DFT results

Formula & Symmetry & Case & Theory & Remark & Result \\
\hline
amorphous SiO2 with one OH group per six Si atoms (Si36O75H6 model) & - & reaction Si-OH + H2O → Si-OH + H2O of one molecule with one Si-OH bond, at one 1.61 Å bond picked for a low transition state, with the attacked Si bonded to 4 O, and the leaving O to 1 H and 1 Si at an angle of 120° to the bond, at the transition state & r2SCAN+rVV10 & the glass is a bond-switching model & imaginary wavenumber with the rest of the glass held still 981 cm-1; distance from the attacked Si to the leaving O 1.91 Å; distance from the attacked Si to the molecule's O 1.75 Å; distance from the molecule's O to the transferred H 1.14 Å; distance from the leaving O to the transferred H 1.31 Å \\
a-InGaZnO4 (cooling rate 270 K/ps) & - & Ga atom (neighbours O at 1.81, 1.82, 1.82 and 1.92 Å; nearest metal Zn at 2.89 Å; 2.36 Å from the defect) at interstitial H (charge +1; as a hydroxyl; nearest metals Ga at 2.4 Å, Zn at 2.6 Å, Ga at 2.6 Å, In at 2.7 Å and In at 2.7 Å) & HSE06 on r2SCAN geometries & such values missed their lab check; a learned potential made the glass & quadrupole coupling C_Q of ⁷¹Ga 26.5 MHz; field-gradient asymmetry η 0.49 \\
Zn(C4H4NO2)(H2O)5⁺ (aq) & - & octahedral, singlet, ligand bound by 1 amide N; ligand, in any protonation state: succinimidate & B3LYP-D4/C-PCM with no outer waters & - & O-H bond length of the most positive H 0.971 Å; zero-point energy 533.7 kJ/mol; coordination number of Zn 6 \\
TiN(111), with a full layer of O in the places of the next N, and H on one O in three & - & surface O atom (bonded to 3 Ti; accepting an H bond from F; 0.1 Å below the adsorbate-free surface's top heavy atom; one of 2 alike) beside reacted hexafluorobutadiene (split into C4HF5 (with H from the slab, with no bond to the surface) and HF (with H from the slab, with no bond to the surface)), coverage 1.08 per nm² & r2SCAN+rVV10 & an idealized termination; other products may be lower & shortest bond length O-Ti 1.98 Å; longest bond length O-Ti 1.99 Å; hydrogen-bond length from H to its acceptor (accepted from F) 1.67 Å \\
BN & F-43m & interstitial Ni, neutral, 1e20 defects/cm³ & r2SCAN + T-matrix and Boltzmann transport & this method missed its lab check; rough, as a distortion around the defect is nearly unstable & mean phonon-defect scattering rate (3 THz) 650 ns⁻¹; mean phonon-defect scattering rate (4 THz) 98 ns⁻¹; mean phonon-defect scattering rate (6 THz) 310 ns⁻¹; mean phonon-defect scattering rate (8 THz) 78 ns⁻¹; mean phonon-defect scattering rate (12 THz) 200 ns⁻¹; mean phonon-defect scattering rate (16 THz) 200 ns⁻¹ \\
aqueous oxidation of the Si-H bond of Si(NH2)3-H (a cluster model of hydrogen-rich nitride or polysilazane) by H2O2 & - & multistep oxidation in 1 M etchant with 3 extra explicit solvent waters & ωB97M-V/C-PCM//B3LYP-D4 & this method missed its lab check; the change with temperature is unreliable; probably overstates the barrier, as another protonated group would leave first & log10 of the Eyring rate per bond in s⁻¹ (80 °C, 1 mol/L of etchant) 1.8 \\
cleavage of the Si–O bond by aqueous H2PO4⁻ in the Si(OH)F2-OSiH3 cluster model of SiO2 & - & 1 M etchant, 3 more waters treated explicitly, associative channel & ωB97M-V/C-PCM//B3LYP-D4 & this method missed its lab check & Gibbs energy of the reactant complex relative to the separated reactants (25 °C) -2.8 kJ/mol; Gibbs energy of the first transition state relative to the separated reactants (Si-O forms, 25 °C) 3.3 kJ/mol; Gibbs energy of the intermediate relative to the separated reactants (adduct, 25 °C) -5.0 kJ/mol; Gibbs energy of the second transition state relative to the separated reactants (Si-O breaks and H transfer, 25 °C) 30.2 kJ/mol; Gibbs energy of the product complex relative to the separated reactants (25 °C) 9.5 kJ/mol \\
diamond cubic Si & - & Ru at an interstitial site, charge 0, spin 1, about Td symmetry, nucleus: Si with 4 Si at 2.33 to 2.39 Å and 1 Ru at 2.44 Å, 2.44 Å from the atom with the most spin, mean of 4 alike & PBEsol on HSE06 geometries & - & net spin on the atom (in its Voronoi cell) 0.120 electrons \\
O vacancy–NH complex near the amorphous SiO2/amorphous InGaZnO4 interface (model 2) & - & 0.5 Å from interface 1 on the amorphous InGaZnO4 side & HISS & one site in one model; includes a wider rearrangement of the stack; a lower structure may be missing; not checked against measurements & passivation reaction energy (negative if exothermic) exchanging atoms with N2 molecules and H2 molecules (Fermi level at mid-gap of amorphous InGaZnO4) 0.93 eV; passivation reaction energy (negative if exothermic) from NH3, releasing H2 (Fermi level at mid-gap of amorphous InGaZnO4) 2.16 eV \\
wurtzite AlN doped with 33.3% In on the cation sites & - & (0001) film, εxx = εyy = +2%, single SQS cell (Al32In16N48), single ferroelectric domain & PBEsol & the same calculation in r2SCAN+rVV10 missed its lab check & piezoelectric constant d33,f of a clamped film (along its normal) 6.15 pm/V \\
an SnS-type monolayer of GeSe & - & at -4% biaxial strain, uniform polarization reversal at fixed lattice & r2SCAN+rVV10 & not checked against measurements; the gap closes away from the polar form, so it's sensitive to the k-mesh & switching barrier 276.05 meV per 4-atom cell \\
Nb(CH2)(CH3) adsorbed on Si-terminated NbSi2(10-12) & - & - & rev-vdW-DF2 & this method missed its lab check & formation energy (against Nb(s), CH4(g) and H2(g)) 0.86 eV \\
polar orthorhombic (Pca21) Hf0.5Zr0.5O2 with Ca on 3.12% of the cation sites and compensating vacancies on 1.56% of the O sites & - & (111) film at +2% biaxial strain, one quasi-random Zr16Hf15CaO63 cell, uniform polarization reversal with the polar and spacer layers swapping roles & PBEsol & not checked against measurements; another path to the same state is lower & switching barrier 69.9 meV per formula unit \\
Zr at a Σ = 5 (001) twist boundary in fcc Rh & - & Γ = 1/0.72 atoms/nm² & RPBE & only its sign in r2SCAN was checked against measurements & Rice-Wang change in the work of separation per solute atom (negative if embrittling) (solute at its most stable site on either fracture surface) 0.27 eV \\
clean Ru(0001) surface & - & reaction Ru(dmpd)2 → C14H21Ru* + H* (by C-H scission; Ru(dmpd)2 = bis(2,4-dimethylpentadienyl)ruthenium) at a full inhibitor layer of (dimethylamino)trimethylsilane (bound by SiMe3(NMe2) → SiC5H14N* + ½ H2; 1.9 per nm²), 1.57 nm² periodic slab model & optB88-vdW//r2SCAN+rVV10 & not checked against measurements; the inhibitors move aside, over an unknown barrier & reaction energy (from the separated reactants to the adsorbed products) 0.02 eV \\
fluorinated wurtzite ZnO(0001) surface with an initial bridging F coverage of 5.6 nm⁻² and 0.9 O atoms per nm² each replaced by 2 F atoms & - & reaction O(surface) + 2 HF(g) → 2 F(surface) + H2O(g), in-plane supercell area: 1.08 nm2 & RPBE//r2SCAN+rVV10 & not checked against measurements; a rebuilt layer, which a real surface needn't reach; the polar slab has an unscreened field & mean reaction energy (from zero up to this coverage) -1.37 eV \\